First-principles data

| Crystal | Symmetry | Method | Density ρ [g/cm³] | Energy above the lowest-energy combination of other phases [meV per atom] | Atomisation energy per atom [eV/atom] | experimental value |
|---|---|---|---|---|---|---|
| CuAlO₂ (copper aluminum dioxide) | I4̄m2, No. 119 | r²SCAN | 4.08 | 157 | 5.42 | CuAlO2 (rhombohedral, R-3m): density 5.104 g/cm³ (X-ray) |